DFT results

* amorphous phase of InGaZnO$_{4}$ (3 K/ps quench), In atom (bonded to 6 O; 2.53 Å from the defect) at interstitial H (charge +1; as a hydroxyl; nearest metals In at 2.5 Å, In at 2.7 Å, In at 2.7 Å, Zn at 2.7 Å and Ga at 2.7 Å): DFT (r2SCAN) (remark: such values missed their lab check, which had only other elements; a learned potential made the glass) indium-115 quadrupolar coupling C_Q 207 MHz, asymmetry η$_{Q}$ of the quadrupole coupling tensor 0.11